Calculated properties

When hexagonal krypton (space group #194) is calculated with r2SCAN+D3(BJ), the hole eff. mass (directional harmonic avg.) is 2.256 m_0.

We ran PBEsol on orthorhombic ThTlLiSe3 (space group #63) and found that its hole eff. mass (directional harmonic avg.) is 0.543 m_0 and its median photon energy hν for optical transitions is 4.332 eV.

When C6H4ClNO2 (space group P1) (at 2 GPa) is calculated with rVV10 (remark: doubtful), the hole eff. mass (directional harmonic avg.) is 3.922 m_0.

When triclinic ordered NaAl0.5Ga0.5S0.5Se1.5 (space group #1) is calculated with PBEsol, the hole eff. mass (directional harmonic avg.) is 0.555 m_0.

We ran PBEsol on B2 caesium bromide (remark: doubtful) and found that its hole eff. mass (directional harmonic avg.) is 1.020 m_0.

When 3R-silver gallate is calculated with HSE06 (remark: doubtful), the hole eff. mass (directional harmonic avg.) is 0.691 m_0.

When triclinic MgBi4O8 (space group #2) is calculated with PBEsol, the hole eff. mass (directional harmonic avg.) is 1.139 m_0 and the median photon energy hν for optical transitions is 4.208 eV.

We ran r²SCAN on cubic Pb3CdTe4 (space group #215) and found that its hole eff. mass (directional harmonic avg.) is 0.492 m_0.